DFT results

At the r2SCAN ΔSCF on r2SCAN+rVV10 geometries level, a surface O atom (bonded to 3 Zr, and to Hf of the adsorbate; 0.6 Å below the adsorbate-free surface's top heavy atom) beside the adsorbed product of the step Hf(NEtMe)4 → Hf(NEtMe)3* + NEtMe* on bare monoclinic ZrO2(-111) (coverage 0.75 per nm²) (remark: its lab check passed, but had no case like this; the product may have lower forms) shows a core-level O 1s binding energy (from the vacuum level of the adsorbate-free surface, calibrated to one measured line) of 535.56 eV, a core-level O 1s binding-energy shift (relative to the substrate's own line) of 0.41 eV, an initial-state part of the O 1s shift (relative to the substrate's own line) of 0.37 eV and a final-state (screening) part of the O 1s shift (relative to the substrate's own line) of 0.04 eV.
At the r2SCAN ΔSCF on r2SCAN+rVV10 geometries level, an O atom (in CHO2; bonded to C, and to Zn of the surface) of reacted HCOOH (split into CHO2 (on In and Zn) and H (on O)) on pristine surface of amorphous InGaZnO$_4$ (adsorption density 0.86 nm⁻²) (remark: its lab check passed, but had no case like this; one small patch, and a learned potential made the glass; other products may be lower) shows a core-level O 1s binding energy (from the vacuum level of the adsorbate-free surface, calibrated to one measured line) of 538.27 eV, a core-level O 1s binding-energy shift (relative to the substrate's own line) of 2.23 eV, an initial-state part of the O 1s shift (relative to the substrate's own line) of 1.03 eV and a final-state (screening) part of the O 1s shift (relative to the substrate's own line) of 1.20 eV.
At the HSE06 ΔSCF on r2SCAN+rVV10 geometries level, a surface O atom (bonded to H and Si, and to Ga of the adsorbate; donating an H bond to O; 0.1 Å below the adsorbate-free surface's top heavy atom) beside intact adsorbed GaCl3 on amorphous SiO$_2$ surface at a coverage of 4.1 OH per nm² (adsorption density 0.69 nm⁻²) (remark: its lab check passed, but had no case like this; one small patch, and a learned potential made the glass; the surface is metastable, as it has a lower form) shows a core-level O 1s binding energy (from the vacuum level of the adsorbate-free surface, calibrated to one measured line) of 539.02 eV and a core-level O 1s binding-energy shift (relative to the substrate's own line) of 0.85 eV.
At the PBEsol ΔSCF on r2SCAN+rVV10 geometries level, a surface O atom (bonded to 2 Hf, and to C of the adsorbate; level with the adsorbate-free surface's top heavy atom) beside intact adsorbed acetylacetone (enol) on bare monoclinic-phase HfO$_2$ ($\bar{1}$11) substrate (adsorption density 0.76 nm⁻²) (remark: its lab check passed, but had no case like this; at best metastable, as a reacted form is lower) shows a core-level O 1s binding energy (from the vacuum level of the adsorbate-free surface, calibrated to one measured line) of 536.66 eV and a core-level O 1s binding-energy shift (relative to the substrate's own line) of 1.01 eV.
At the r2SCAN ΔSCF level, an added O atom (bonded to 1 Hf at 2.00 Å and 2 W at 2.03 to 2.09 Å; 1.5 Å into the monoclinic HfO2(010) from the electrode's outer plane) at interstitial O (1.5 Å into the monoclinic HfO2(010) from the electrode's outer plane) in a stack of m-HfO$_2$(010) between two W(110) contacts (5.6 extra O/nm²) (remark: atoms' shifts narrowly missed their lab check; one small model of the interface; the oxide's binding energies are probably too high) shows a core-level O 1s binding energy (from the Fermi level, calibrated to one measured line) of 530.31 eV.
At the PBEsol ΔSCF on r2SCAN+rVV10 geometries level, an O atom (bonded to H and C, and to Mo of the surface) of intact adsorbed EtCOOH on bare Mo(110) slab (adsorption density 0.89 nm⁻²) (remark: its lab check passed, but had no case like this) shows a core-level O 1s binding energy (from the Fermi level, calibrated to one measured line) of 533.52 eV.
According to PBEsol ΔSCF on r2SCAN+rVV10 geometries, a surface O atom (bonded to H and Al; level with the surface's top heavy atom; one of 7 alike) of hydroxylated α-Al$_2$O$_3$(0001) substrate with 5.1 × 10¹⁴ terminal and 5.1 × 10¹⁴ bridging OH groups per cm² has a core-level O 1s binding energy (from the vacuum level, calibrated to one measured line) of 537.00 eV and a core-level O 1s binding-energy shift (relative to the substrate's own line) of 0.49 eV.
According to HSE06 ΔSCF on r2SCAN+rVV10 geometries, an O atom (in C7H7O; bonded to C, and to Si of the surface) of reacted benzaldehyde (turned into C7H7O (with H from the slab, on Si)) on H–Si(100)(2×1) with one Si–H bond per dimer atom (adsorption density 0.85 nm⁻²) (remark: its lab check passed, but had no case like this; other products may be lower) has a core-level O 1s binding energy (from the vacuum level of the adsorbate-free surface, calibrated to one measured line) of 536.24 eV.